Li2In (space group Cmcm)
functional: vdW-DF3-opt1
ΔEf: -0.3 eV/atom

SnPtGe (space group F-43m)
functional: revTPSS
DOS within ~0.2 eV of EF: 0.388 states/eV per atom
average electron speed at the Fermi level: 8.030 10⁵ m/s

Cs4Cu3Ag (space group Pmm2)
functional: PET-OMat-S (machine-learned potential)
lowest Γ-point phonon frequency excluding acoustic modes (imaginary reported as negative): 18.44 cm^-1

ordered Sr0.5Ca0.5ScSbO (space group Pmm2)
functional: N12
V/N: 24 A^3/atom

TiZrC2 (space group R-3m)
functional: DFT-PBEsol
remark: without LO-TO splitting
highest Γ-point phonon frequency: 686 cm^-1

L12 CrNi3, uniaxial strain ε = +2% along [001]
functional: SevenNet-l3i5 (machine-learned potential)
lowest Γ-point phonon frequency excluding acoustic modes (imaginary reported as negative): 155.9 cm^-1

Zr2Pt (space group Immm)
functional: hybrid DFT (HSE06)
bulk modulus K: 147 GPa

Cu3In4 (space group R-3m)
functional: OFR2
remark: doubtful: it includes the strain energy of another functional's geometry
ΔEf: 0.0 eV/atom